Compound, Symmetry, Functional, Remark, E_form [eV atom⁻¹]
InAlPSb, Cc, r2SCAN, -, -0.38
AlB₄InN₂Sb₄, "Cm, no. 8", LDA, doubtful: it includes the strain energy of another functional's geometry, 0.04
Br₂Cl₄KMoRb, "C2, no. 5", HSE06, -, -1.48
MoNbW₃, "Fmm2, no. 42", MACE-MPA-0 (machine-learned potential), -, -0.05
Nb₄Si₃W, "I4/mcm, no. 140", optB88-vdW, doubtful: it includes the strain energy of another functional's geometry, -0.48
ScFeCo2Sb2, Pmn21, r2SCAN, -, -0.33
Cu₆Ir₃NbRu₆, "P3m1, no. 156", OFR2, doubtful: it includes the strain energy of another functional's geometry, 0.08
Sr2Ag2ZrS5, C2/m, PBEsol, -, -1.37
C₂FeV₅, "Pmn2₁, no. 31", PBEsol, -, -0.34
Ag₂CuFr₃Sb₂, "C2/m, no. 12", PET-MAD-S 1.6 (machine-learned potential), -, -0.32
CrHfN₃Ta, "C2/m, no. 12", MS1, doubtful: it includes the strain energy of another functional's geometry, -1.03
Ag₂AuSn, "I4̄m2, no. 119", LDA, doubtful: it includes the strain energy of another functional's geometry, -0.04
CdSSeTeZn₂, "Cm, no. 8", PET-MAD-S 1.6 (machine-learned potential), -, -0.77
Au₄Sc₅Zr, "P4/mmm, no. 123", PET-OMat-S (machine-learned potential), -, -0.66
AuMn₃Ta₂, "P6₃/mmc, no. 194", PBEsol, -, -0.14
CuGa3AsPTe2, I212121, PBEsol, -, -0.26
GaPtZr₄, "P4/mcc, no. 124", r2SCAN, -, -0.67
AlLaZn, "Pnma, no. 62", PBEsol, -, -0.42
InPd₂Ti, "P6₃/mmc, no. 194", LDA, doubtful: it includes the strain energy of another functional's geometry, -0.54
KRbAl2As2O, P-1, HSE06, -, -1.25
CoIr₂Ru, "I4̄m2, no. 119", r2SCAN, "doubtful: a missing or small moment may come from starting with too little spin, or none", 0.10
Ti12Zn2AlGa, Fm-3, SevenNet-0 (machine-learned potential), -, -0.26
CdSe₂Te₂Zn₃, "Amm2, no. 38", optB86b-vdW, doubtful: it includes the strain energy of another functional's geometry, -0.49
As₇Nb₂PTa₂, "P1, no. 1", PET-OMat-S (machine-learned potential), -, -0.46